DFT results

Within r2SCAN, V2NH (space group #166) is found to have a volume of 8.0 Å^3/atom.
Within HSE06+D3, Cd2OTe (space group I-42d) is found to have a volume of 22.9 Å^3/atom.